Computed values

crystal & symmetry & functional & remark & E_form [eV atom⁻¹] & experiment \\
\hline
cesium auride & Cmcm, No. 63 & PET-OMAD-S (machine-learned potential) & - & -0.20 & - \\
CoAgSn4 & P4/mmm, No. 123 & hybrid DFT (HSE06) & - & 0.15 & - \\
Pb2SnNbO6 & R3m, No. 160 & hybrid DFT (HSE06) & - & -1.62 & - \\
RbNaZnSe2 & I-4m2, No. 119 & DFT-PBEsol & - & -0.87 & - \\
wurtzite boron phosphide & - & DFT (r2SCAN) & - & -0.47 & BP (phase not stated): formation enthalpy -27.6 kcal/mol (298 K, crystalline, fluorine bomb calorimetry) \\
RbBiSe2 & R-3m, No. 166 & MS2 & doubtful: it includes the strain energy of another functional's geometry & -0.80 & - \\
BeZnCdS2Se & P2_1, No. 4 & DFT-PBEsol & - & -0.79 & - \\
CdNiSnSe4 & I-4 & SCAN+rVV10 & not the ground state & -0.33 & - \\